First-principles data

With LAK on r2SCAN geometries, we obtain for a Ga atom (bonded to 4 O; 3.17 Å from the defect) at an O vacancy holding two H (charge 0; as two H on metals; the missing O was bonded to 2 Ga; nearest metals Ga at 1.7 Å, Ga at 1.9 Å, Ga at 2.6 Å, In at 3.4 Å and In at 3.5 Å) in amorphous indium-gallium oxide (1:2 In:Ga) (remark: such values missed their lab check; a learned potential made the glass; includes a lasting rearrangement of the glass) a quadrupole coupling C_Q of ⁷¹Ga of 17.6 MHz. With LAK on r2SCAN geometries, we obtain for a Ga atom (with a share of the trapped electrons; neighbours O at 1.88, 1.89 and 1.95 Å; nearest metal Zn at 2.46 Å; 1.91 Å from the defect) at an O vacancy (charge 0; the missing O was bonded to 1 Ga and 3 Zn; nearest metals Zn at 1.2 Å, Ga at 1.9 Å, Zn at 2.3 Å, Zn at 2.6 Å and Zn at 3.6 Å) in amorphous In-Ga-Zn-O (In:Ga:Zn = 2:1:2) (remark: such values missed their lab check; a learned potential made the glass) a quadrupole coupling C_Q of ⁷¹Ga of 19.5 MHz and a field-gradient asymmetry η of 0.73. Calculations on a Ga atom (bonded to 4 O at 1.84 to 1.90 Å) in amorphous Ga-Zn oxide (Ga:Zn = 2:1) (defect-free, quenched sample 8) with r2SCAN with semicore states (remark: such values missed their lab check; a learned potential made the glass) yield a quadrupole coupling C_Q of ⁷¹Ga of 21.3 MHz. With r2SCAN with semicore states, we obtain for a Ga atom (bonded to 4 O at 1.83 to 1.86 Å) in amorphous In-Ga-Zn-O (In:Ga:Zn = 4:1:1) (defect-free, quenched sample 7) (remark: such values missed their lab check; a learned potential made the glass) a quadrupole coupling C_Q of ⁷¹Ga of 7.3 MHz. With LAK on r2SCAN geometries, we obtain for a Ga atom (bonded to 4 O at 1.82 to 1.85 Å) in amorphous In-Ga oxide (In:Ga = 1:5) (defect-free, quenched sample 8) (remark: such values missed their lab check; a learned potential made the glass) a quadrupole coupling C_Q of ⁷¹Ga of -10.5 MHz. With HSE06 on r2SCAN geometries, we obtain for a Ga atom (bonded to 4 O; 3.90 Å from the defect) at an O vacancy (charge 0; the missing O was bonded to 2 Ga and 1 Zn; nearest metals Ga at 0.9 Å, Ga at 2.0 Å, Zn at 2.2 Å, Zn at 2.9 Å and Ga at 3.2 Å) in amorphous In-Ga-Zn-O (In:Ga:Zn = 2:3:1) (remark: such values missed their lab check; a learned potential made the glass; includes a lasting rearrangement of the glass) a quadrupole coupling C_Q of ⁷¹Ga of -16.0 MHz. With HSE06 on r2SCAN geometries, we obtain for a Ga atom (bonded to 4 O; 2.71 Å from the defect) at an O vacancy holding one H (charge -1; as H on metal; the missing O was bonded to 3 In and 1 Ga; nearest metals In at 1.6 Å, Ga at 1.7 Å, In at 2.4 Å, In at 2.4 Å and Ga at 3.6 Å) in amorphous indium-gallium oxide (1:1 In:Ga) (remark: such values missed their lab check; a learned potential made the glass; metals trap two of the electrons, and in HSE06 such forms are almost never as stable as charge +1) a quadrupole coupling C_Q of ⁷¹Ga of 17.0 MHz. With r2SCAN, we obtain for a Ga atom (bonded to 4 O; 3.63 Å from the defect) at an O vacancy (charge 0; the missing O was bonded to 3 Ga; nearest metals Ga at 1.5 Å, Ga at 1.7 Å, Ga at 2.5 Å, Ga at 3.3 Å and Ga at 3.5 Å) in amorphous In-Ga-Zn oxide (In:Ga:Zn = 1:4:1) (remark: such values missed their lab check; a learned potential made the glass) a quadrupole coupling C_Q of ⁷¹Ga of 11.2 MHz and a field-gradient asymmetry η of 0.71. Calculations on a Ga atom (bonded to 4 O; 3.19 Å from the defect) at an O vacancy holding two H (charge +2; as one H on metal and a hydroxyl; the missing O was bonded to 1 Ga and 3 Zn; nearest metals Ga at 1.7 Å, Zn at 2.1 Å, Zn at 2.3 Å, Zn at 2.9 Å and Ga at 3.4 Å) in amorphous gallium-zinc oxide (1:2 Ga:Zn) with r2SCAN (remark: such values missed their lab check; a learned potential made the glass; the sign means little, as η is near 1) yield a quadrupole coupling C_Q of ⁷¹Ga of -11.0 MHz and a field-gradient asymmetry η of 0.94. Calculations on a Ga atom (bonded to 4 O at 1.82 to 1.90 Å) (the lower in coupling of 2 such) in amorphous gallium-zinc oxide (1:1 Ga:Zn) (defect-free, quenched sample 6) with r2SCAN with semicore states (remark: such values missed their lab check; a learned potential made the glass) yield a quadrupole coupling C_Q of ⁷¹Ga of -14.9 MHz. With LAK on r2SCAN geometries, we obtain for a Ga atom (bonded to 4 O at 1.83 to 1.91 Å) in amorphous In-Ga-Zn oxide (In:Ga:Zn = 1:3:2) (defect-free, quenched sample 6) (remark: such values missed their lab check; a learned potential made the glass) a quadrupole coupling C_Q of ⁷¹Ga of 20.3 MHz. Calculations on a Ga atom (bonded to 4 O; 2.65 Å from the defect) at an O vacancy (charge +2; the missing O was bonded to 1 In, 2 Ga and 1 Zn; nearest metals In at 2.3 Å, Zn at 2.4 Å, Ga at 2.6 Å, Ga at 2.7 Å and Ga at 3.1 Å) in amorphous In-Ga-Zn oxide (In:Ga:Zn = 3:2:1) with LAK on r2SCAN geometries (remark: such values missed their lab check; a learned potential made the glass) yield a quadrupole coupling C_Q of ⁷¹Ga of -21.4 MHz.